First-principles data

compound; symmetry; system; method; atomic volume [Å^3/atom]
LaSbTe3; P21/m; -; r2SCAN+rVV10; 32.2
Co2Pd13Ti5; C2/m; -; r²SCAN; 14.4
Li4O3; Pnma; -; r²SCAN; 9.0
O5TiW; P42/mnm; -; r2SCAN+rVV10; 11.3
CuHgS4; P-4; -; r2SCAN+rVV10; 20.5
CuMn2O5Sr; Cmcm; -; r2SCAN+U; 12.9
IrV2O7; C2/c; -; HSE06+D3; 10.0
Co2Y2Zr; P4/mbm; -; PBEsol; 19.5
HfSr2Zn; P4/mmm; -; r²SCAN; 36.1
S3Zn2; C2221; -; r2SCAN+rVV10; 21.5
GaGeNbO6; P321; non-spin-polarized; r2SCAN+U; 10.1
F8HfSn; Cmmm; -; r²SCAN; 13.1
wolframite-type scandium tantalate; -; -; r²SCAN; 11.6
N5Ta2V; Pnma; -; r²SCAN; 12.2
CrNbO5; P4/n; -; r2SCAN+U+rVV10; 12.7
RuSe6Sn2; I4/mmm; -; r2SCAN+rVV10; 23.1